1. amorphous InGaZnO4 of low density (5.53 g/cm³), H atom (neighbours Ga at 1.67 Å (which has 4 O), In at 2.00 Å (5 O); nearest O at 2.46 and 2.53 Å) at an O vacancy holding one H (charge 0; as H on metal; the missing O was bonded to 3 In and 1 Ga; nearest metals Ga at 1.9 Å, In at 2.3 Å, In at 2.5 Å, In at 2.8 Å and In at 2.9 Å): DFT (r2SCAN) (remark: not checked against measurements; a learned potential made the glass; this form is never the stable one in HSE06) isotropic ¹H hyperfine coupling 23.3 MHz, principal ¹H hyperfine value (smallest in size) 21.5 MHz, principal ¹H hyperfine value (middle in size) 22.3 MHz, principal ¹H hyperfine value (largest in size) 26.1 MHz
2. a single Au adatom on Mo(110): r2SCAN+rVV10 (remark: this method missed its lab check on barriers) hopping diffusion barrier in the easiest direction 0.236 eV
3. Si(001)-2×1 with H background coverage around the reaction site and one C surface atom at the nearest like site not bonded to that site, reaction SiH2Cl2(g) → SiH2Cl* + Cl* (dissociative adsorption) at the two atoms of one dimer (bare Si and bare Si), 2.36 nm² surface cell: transition-state theory on HSE06-D3(BJ)//r2SCAN+rVV10 (remark: r2SCAN+rVV10 missed its lab check on barriers) log10 of the rate constant of crossing the barrier in s⁻¹ (from the adsorbed state, 800 °C) 11.1, log10 of the rate constant of crossing the barrier in s⁻¹ (from the adsorbed state, 1000 °C) 11.2
4. ZrO2 (polar orthorhombic Pca2₁) doped with Co on 3.12% of the cation sublattice and charge-balanced by vacancies on 1.56% of O sites, fully relaxed at zero stress, one Zr31CoO63 special quasirandom structure, uniform switching path that exchanges the polar and spacer layers: r2SCAN+rVV10 (remark: this method missed its lab check; real films switch at far lower fields) intrinsic coercive field from the path's steepest slope (forward) 8.7 MV/cm, intrinsic coercive field from the path's steepest slope (backward) 6.8 MV/cm
5. gas-phase reaction GaH2(iPr) → GaH + C3H8: r2SCAN-D4//PBE0-D3(BJ) (remark: not checked against measurements) activation enthalpy at 298 K (one step) 190.1 kJ/mol
6. β-Si3N4(0001) with 6.0 OH and 6.0 NH per nm², reaction O-H* + Hf(OtBu)4 → O-Hf(OtBu)3* + tBuOH (Hf(OtBu)4 = tetrakis(tert-butoxo)hafnium), 1.50 nm² cell, gas at 10 Pa: transition-state theory on ωB97M-V//r2SCAN+rVV10 (remark: not checked against measurements; the slab has a lower form) log10 of the rate constant of desorption of the gaseous product in s⁻¹ (250 °C) 12.7
7. otherwise clean Si(001)-2×1, strained by +1.5% in its plane, reaction SiH3* → SiH2* + H* (decomposition of an adsorbed fragment; the group's H moves to a surface Si atom that is three or more bonds from its site, and its Si atom bonds to a surface Si atom that is two bonds from its site) at the two atoms of one dimer (Si-SiH3 and Si-H), 2.44 nm² cell: r2SCAN+rVV10 (remark: a bare dimer is flat rather than buckled in some state; on this stretched face a flat dimer may be lower) zero-point correction to the activation barrier -0.11 eV, zero-point correction to the reaction energy 0.02 eV
8. the reaction Al(iPr-amd)(C2H5)* → Al(C2H5)* + iPr-amd* on Al/Ni-terminated NiAl(110), iPr-amd: N,N'-diisopropylacetamidinate: harmonic transition-state theory on RPBE//rev-vdW-DF2 log10 of the forward rate constant in s⁻¹ (200 °C) -0.9, log10 of the forward rate constant in s⁻¹ (300 °C) 1.5, log10 of the forward rate constant in s⁻¹ (400 °C) 3.1, log10 of the backward rate constant in s⁻¹ (300 °C, per site at unit coverages) 3.8
9. gaseous C6F5⁺, singlet, cation of: pentafluorophenyl radical: ωB97X-D3(BJ) (remark: a ground state's spin is unsure) least positive Hirshfeld charge on one C atom 0.05 e, most positive Hirshfeld charge on one C atom 0.17 e, least positive Hirshfeld charge on one F atom 0.01 e, most positive Hirshfeld charge on one F atom 0.05 e
10. isolated neutral Rh–Os diatomic system, energies in the center-of-mass system, collision at zero impact parameter, lowest state found: scalar-relativistic ωB97M-V (remark: not checked against measurements; lacks spin-orbit coupling, which matters here) distance of closest approach (at 1 eV) 1.806 Å, distance of closest approach (at 3 eV) 1.723 Å, distance of closest approach (at 10 eV) 1.567 Å, distance of closest approach (at 30 eV) 1.391 Å, distance of closest approach (at 100 eV) 1.170 Å
11. Cu_Si substitutional defect at the (110) twin boundary of MnP-type NiSi, number of solute atoms per unit GB area = 1.47 nm⁻²: DFT-PBEsol (remark: not checked against measurements) segregation energy from the same sort of site in bulk NiSi (negative if bound) (most stable site) -0.66 eV
12. Cu-decorated Σ11 (113)[1-10] STGB of FCC Rh, replacing Rh, 8.35 solute atoms per nm²: LAK + Landauer transport (remark: the same calculation in r2SCAN missed its lab check on pure metals' clean boundaries; may not be converged) specific resistance added to the clean boundary's 0.196 fΩ m², specific resistance 0.382 fΩ m², mean electron reflection probability 47.7 %, Landauer conductance per area 1.247 ×10¹⁵ S/m²
13. C (Fd-3m), Mn in an interstitial position (Mn_i), defect charge +1, concentration 1e20 cm⁻³, carrier-phonon scattering not included: r2SCAN + T-matrix and Boltzmann transport (remark: this method missed its lab check on dopants that give free carriers; rough, as a distortion around the defect is nearly unstable) lattice thermal conductivity at 200 K 513 W/(m K), lattice thermal conductivity at 400 K 302 W/(m K), lattice thermal conductivity at 600 K 284 W/(m K)
14. *CF2C(O)CC(CF3)O → *CF3C(O)CC(CF)O + *F over Cu(111): r2SCAN+rVV10//rev-vdW-DF2 (remark: the same calculation in rev-vdW-DF2 missed its lab check) activation barrier from the adsorbed reactant 0.70 eV
15. CoCp2 adsorbed on hydroxylated monoclinic HfO2(-111), with 2.3 terminal OH, 2.3 bridging OH and 2.3 H2O per nm², adsorbed without dissociation, 0.76/nm²: ωB97M-V//r2SCAN+rVV10 (remark: not checked against measurements) adsorption energy (negative if bound) -0.81 eV
16. cubic In2O3, O self-interstitial (O_i), charge +2, C1 symmetry, local vibrational mode: the highest of 2: PBEsol at r2SCAN's lattice (remark: its lab check passed, but had no case like this) harmonic wavenumber 886 cm-1